DFT results

Calculations on Ag14AlSi (space group Amm2) with r2SCAN meta-GGA yield a silver 4d density of states at the Fermi energy per eV per silver atom of 0.042, an aluminum 3p density of states at the Fermi energy per eV per aluminum atom of 0.40 and a silicon 3p density of states at the Fermi energy per eV per silicon atom of 0.47.

With r2SCAN+U, we obtain for RbMnNpO6 (space group P312) a mean net atomic charge of Rb from Bader analysis of 0.91 e, a mean net atomic charge of Mn from Bader analysis of 1.98 e, a mean net atomic charge of Np from Bader analysis of 2.91 e and a mean net atomic charge of O from Bader analysis of -0.97 e.

With r2SCAN meta-GGA, we obtain for V2RhGe (space group P21/m) a local magnetic moment on Rh of 0.08 μ_B.

With r2SCAN+rVV10 shifted to the HSE06 gap, we obtain for CaGe3S4 (space group Pm) a calculated absorption onset energy minus bandgap of 0.03 eV, a threshold energy for direct absorption of 10 per micrometer of 2.04 eV, an α at 589 nm (direct transitions only) of 10 per μm and an ideal solar cell efficiency η (thickness L = 0.5 μm, direct absorption) of 31.2 %.

Calculations on TaNb2Rh (space group P42/mmc) with r2SCAN meta-GGA yield a bare Drude plasma energy of 3.83 eV, a lowest plasmon energy of 10.46 eV, a negative of the ratio of the real to the imaginary part of the permittivity at 633 nm of 0.12, a solar absorptance of an opaque sample of 33 %, a daylight transmittance of a 10 nm film of 11 % and a spectral extent of optical hyperbolicity of 0.00 eV.

With r2SCAN meta-GGA, we obtain for Y6RuIr5 (space group Immm) an ε1 at 633 nm of -8.9 and an imaginary permittivity ε″ at 633 nm of 9.8.

Calculations on La2Pt3Cu (space group Fmmm) with r2SCAN meta-GGA yield an ε2 at 3 eV excluding the intraband (Drude) term of 18 and an ε2 at 5 eV excluding the intraband (Drude) term of 8.4.

With r2SCAN+rVV10, we obtain for Nb4MoSe10 (space group R3m) a calculated band gap of 0.0 eV.